Simulation summary

Formula & System & Functional & Remark & Result \\
\hline
the gas-phase dissociation Al(OAc)⁺ → Al + OAc⁺ (rearranged) & - & ωB97M-V//ωB97X-D3(BJ) & not checked against measurements & ΔE of dissociation at 0 K 5.13 eV \\
Hf$_{0.5}$Zr$_{0.5}$O$_2$ (polar orthorhombic, Pca2_1) co-doped with Gd on 6.25% and Ga on 6.25% of cation sites, with charge-compensating vacancies on 3.12% of the O sublattice & zero stress, one Hf$_{14}$Zr$_{14}$Gd$_2$Ga$_2$O$_{62}$ SQS supercell, coherent switching, oxygen moving across the cation planes, Pbcm pathway & r²SCAN & not checked against measurements; includes an atom's hop to another site & ferroelectric switching barrier 167.5 meV per formula unit; E$_{reversed}$ − E$_{initial}$ (dopants fixed in place) 5.6 meV per formula unit; half the switched polarization along c 72.0 μC/cm² \\
reaction Co(acac)3(g) + 15/2 H2(g) → Co(s) + 6 CO(g) + 9 CH4(g) & acac: acetylacetonate & ωB97M-V with measured sublimation enthalpies & this method missed its lab check & ΔH$_{rxn}$(298 K) -2.14 eV \\
Ru(tmm)(CO)3 adsorbed on Ru(0001) precovered with 1.9 tmm per nm² & 1.59 nm² cell, tmm: trimethylenemethane & rev-vdW-DF2 & this method missed its lab check on clean surfaces; an adsorbed state may be short-lived & ΔE$_{ads}$ relative to the clean surface (positive = weaker adsorption) 0.20 eV \\
reaction of surface-bound Mo(NH$_2$)F$_2$ with one hydrogen adatom that leaves Mo(NH$_2$)F and HF adsorbed on the Mo/N-terminated (001) face of beta-phase Mo$_2$N & - & rev-vdW-DF2 & this method puts whole depositions too far uphill & ΔE$_r$ (each adsorbed species calculated separately) 1.48 eV \\
uncovered Co(0001) compared with a SiOCH surrogate, methylated amorphous SiO$_2$ carrying 2.8 Si-bound CH$_3$ and 1.4 OH per nm² & initial uptake of tricarbonyl(2,3-dimethylbutadiene)ruthenium with no inhibitor, at 10 Pa precursor & transition-state theory on optB88-vdW//r2SCAN+rVV10 (no better than guessing on published processes) & r2SCAN+rVV10 missed its lab check on sticking probabilities; first steps on ideal surfaces, not a film's selectivity; one patch of a glass that a learned potential made; the slab may have a lower form; this approach missed its lab check on selectivity; uptake on Co(0001) may be too high; uptake on SiOCH may be too low & log10 of the uptake rate ratio of Co(0001) to SiOCH at 150 °C 10.5 \\
tetragonal (P42/nmc) HfO2 with La on 3.12% of the cation sites and F on 1.56% of the anion sites & stress-free, one quasi-random Hf31LaO63F cell & r²SCAN & not checked against measurements & shortest pseudocubic lattice parameter 5.089 Å; length of the middle pseudocubic axis 5.099 Å; longest cell edge in the pseudocubic setting 5.239 Å \\
ion-pair production in the gas phase (e + SrBr$_2$ → SrBr⁺ + Br⁻ + e) & - & r2SCAN-D4//ωB97X-D3(BJ) & not checked against measurements & thermochemical onset at 0 K 6.56 eV \\
BH$_2$F(a) → BHF(a) + H(a) on the Mo(110) facet & - & rev-vdW-DF2 & - & B-H bond length in the transition state (breaking bond) 1.64 Å; rigid-slab imaginary frequency at the first-order saddle point, given as a positive number 251 cm-1; total net Bader charge of the adsorbed species in the TS geometry -0.82 e \\
V_O near the a-HfO$_2$/a-InGa$_3$Zn$_2$O$_8$ interface & site in the amorphous InGa$_3$Zn$_2$O$_8$ film, 2.5 Å off interface 1, bonds to 2 gallium and 1 indium & HISS & one site in one model; includes a wider rearrangement of the stack; not converged with the cell's size; a lower structure may be missing; the same calculation in HSE06 missed its lab check & effective Hubbard correlation energy U of the defect at charge +1 -1.05 eV \\
amorphous Al2O3 with 7.2 OH per nm² & reaction tBuCOOH → O2CtBu* + H* (by O-H scission; tBuCOOH = pivalic acid), 1.11 nm² cell & r2SCAN+rVV10 & this method missed its lab check on barriers; one patch of a glass that a learned potential made; the slab has a lower form & transition-state energy relative to the separated reactants -1.27 eV \\
Pca2₁ Hf$_{0.5}$Zr$_{0.5}$O$_2$ with 3.12% Mg on cation sites, compensated by vacancies on 1.56% of O sites & ε = -2% (biaxial), (111) film, Zr$_{16}$Hf$_{15}$MgO$_{63}$ SQS supercell, uniform P reversal along the tetragonal-mediated path & r2SCAN+rVV10 & this method missed its lab check; the tetragonal structure is distorted; real films switch at far lower fields & intrinsic coercive field from max. dE/dP along the path, forward switching 12.1 MV/cm; ideal coercive field from the steepest point of the switching energy profile, backward 8.7 MV/cm \\